First-principles data

Calculations on the etch step (*O)2Si(OH)2 + H2O(g) → (*O)Si(OH)3 + *OH (H2O breaking the Si-O back bond, with a neighbouring group of the surface as the proton's relay) on geminal-silanol-terminated α-quartz SiO2(0001) (9.7 OH nm⁻²) (1.44 nm² surface cell) with HSE06-D3(BJ)//r2SCAN+rVV10 yield a theoretical band gap of the thin slab before the reaction step, including surface states of 7.64 eV, a highest occupied orbital energy of the initial slab on the absolute vacuum scale of -9.30 eV, a vacuum-aligned LUMO level of the starting slab of -1.66 eV, a theoretical thin-slab bandgap (transition state, surface states included) of 6.91 eV and a theoretical Eg of the thin slab with adsorbed products, surface states included of 7.54 eV.
Calculations on the reaction Si3H8(g) → SiH(SiH3)2* + H* (dissociative adsorption) at the two atoms of one dimer (bare Si and bare Si) on otherwise chlorine-terminated Si(001)-2×1 surface (2.36 nm² supercell) with r2SCAN+rVV10 (remark: its k-points omit Γ, so the gap may be too wide) yield a theoretical thin-slab band gap including surface states before the reaction of 1.16 eV, a theoretical electronic gap of the thin slab model with its surface states in the TS structure of 1.36 eV and a theoretical thin-slab Eg including surface states in the adsorbed-product state of 1.84 eV.